Simulation summary

- intermetallic Ti2CuZn (No. 123): r2SCAN meta-GGA NN Ti–Cu separation 2.74 Å, NN Ti–Zn separation 2.74 Å
- RbNp(PO4)2 (No. 12): r2SCAN meta-GGA NN P–O separation 1.48 Å, NN Np–O separation 2.08 Å, NN Rb–O separation 3.00 Å
- silver sulfide (AgS4) (No. 12): r²SCAN+rVV10 shortest S–S bond length 2.00 Å, NN Ag–S separation 2.51 Å
- tantalum vanadium platinum nitride (Ta2VPtN) (No. 123): r2SCAN meta-GGA NN V–N separation 2.00 Å, NN Ta–N separation 2.10 Å, NN Ta–Pt separation 2.89 Å
- thallium uranium telluride (Tl2U3Te6) (No. 12): r²SCAN+rVV10 NN U–Te separation 3.11 Å, NN Tl–Te separation 3.42 Å
- intermetallic Mg3Au2Ga (No. 123): r2SCAN meta-GGA NN Mg–Au separation 2.81 Å, NN Mg–Ga separation 2.91 Å
- lithium manganese hafnium oxide (Li4MnHfO6) (No. 5): r²SCAN+U NN Mn–O separation 1.91 Å, NN Li–O separation 1.98 Å, NN Hf–O separation 2.07 Å
- intermetallic U3Au3Sn4 (No. 220): r2SCAN meta-GGA NN Au–Sn separation 2.81 Å, NN U–Au separation 3.06 Å
- intermetallic ScAgGa2 (No. 123): r2SCAN meta-GGA NN Ag–Ga separation 2.90 Å, NN Sc–Ga separation 2.90 Å
- intermetallic Hf8Bi (No. 139): r2SCAN meta-GGA shortest Hf–Hf bond length 3.00 Å, NN Hf–Bi separation 3.20 Å
- RbNa2As (Pmmn): r²SCAN+rVV10 NN Na–As separation 2.98 Å, NN Rb–Na separation 3.65 Å
- CaLuGaO4 (Pnma): r2SCAN meta-GGA NN Ga–O separation 1.80 Å, NN Lu–O separation 2.18 Å, NN Ca–O separation 2.28 Å